| Crystal | Symmetry | Case | Theory | Remark | [ρ(B) − ρ(0)]/ρ(0) (orbital, B ⊥ J, mean of three axes, Bλ = 100 T nm) [%] | [ρ(B) − ρ(0)]/ρ(0) (orbital, B ⊥ J, mean of three axes, Bλ = 1000 T nm) [%] | Longitudinal orbital magnetoresistance Δρ/ρ at Bℓ = 100 T nm, averaged over three axes [%] | Longitudinal orbital magnetoresistance Δρ/ρ at Bℓ = 1000 T nm, averaged over three axes [%] |
|---|---|---|---|---|---|---|---|---|
| C15 LaRh2 | - | relaxed using the r2SCAN functional | r²SCAN + spin-orbit coupling + Boltzmann transport with a constant mean free path | not checked against measurements | 1.7 | 51 | 0.51 | 9.0 |
| LuCd3 | Cmcm | r2SCAN cell and atomic positions, with b > a > c | r²SCAN + spin-orbit coupling + Boltzmann transport with a constant mean free path | not checked against measurements | 2.5 | 51 | 0.86 | 16 |
| YRhSn | P-62m | r2SCAN structure | r²SCAN + spin-orbit coupling + Boltzmann transport with a constant mean free path | not checked against measurements | 1.1 | 32 | 0.44 | 11 |
| Pd5AlI2 | I4/mmm | relaxed using the r2SCAN functional | HSE06 + Boltzmann transport with a constant mean free path | not checked against measurements; without dispersion, so weakly bound layers or chains may lie too far apart | 0.71 | 33 | 0.14 | 5.9 |
| PdHg | P213 | r2SCAN structure | r²SCAN + spin-orbit coupling + Boltzmann transport with a constant mean free path | not checked against measurements | 3.4 | 72 | 1.9 | 35 |
| RuSn2 | I4/mcm | relaxed using the r2SCAN functional | r²SCAN + spin-orbit coupling + Boltzmann transport with a constant mean free path | not checked against measurements | 1.7 | 45 | 1.5 | 25 |
| CsCl-type ScCu | - | relaxed using the r2SCAN functional | PBEsol + Boltzmann transport with a constant mean free path | not checked against measurements | 0.66 | 18 | 0.26 | 5.1 |
| Re2SbO6 | C2/c | r2SCAN structure, axes b < c < a | r²SCAN + Boltzmann transport with a constant mean free path | not checked against measurements | 1.4 | 43 | 0.59 | 12 |
| LaPdHg | P-62m | relaxed using the r2SCAN functional | PBEsol + Boltzmann transport with a constant mean free path | not checked against measurements | 2.9 | 68 | 1.4 | 27 |
| LaAl | Cmcm | r2SCAN structure, axes c < b < a | r²SCAN + Boltzmann transport with a constant mean free path | not checked against measurements | 5.5 | 120 | 1.9 | 23 |
| CaPdIn2 | Cmcm | r2SCAN structure, axes a < c < b | HSE06 + Boltzmann transport with a constant mean free path | not checked against measurements | 2.7 | 56 | 1.0 | 21 |
| BaAg5 | P6/mmm | relaxed using the r2SCAN functional | PBEsol + Boltzmann transport with a constant mean free path | not checked against measurements | 3.9 | 76 | 2.0 | 32 |
| Sc3Cu4Ge4 | Immm | structure optimized with r2SCAN, axes chosen so that c > b > a | HSE06 + Boltzmann transport with a constant mean free path | not checked against measurements | 1.3 | 33 | 0.44 | 7.6 |
| simple cubic Sb | - | relaxed using the r2SCAN functional | r²SCAN + spin-orbit coupling + Boltzmann transport with a constant mean free path | not checked against measurements; without dispersion, so weakly bound layers or chains may lie too far apart; the lattice has imaginary phonons at 295 K in one or more functionals | 0.79 | 23 | 0.091 | 3.2 |
| Mo3NiB3 | Cmcm | structure optimized with r2SCAN, axes chosen so that c > b > a | r²SCAN + Boltzmann transport with a constant mean free path | not checked against measurements | 2.2 | 43 | 0.98 | 18 |
| Zr5Sb3P | P6_3/mcm | relaxed using the r2SCAN functional | HSE06 + Boltzmann transport with a constant mean free path | not checked against measurements | 3.3 | 83 | 2.0 | 32 |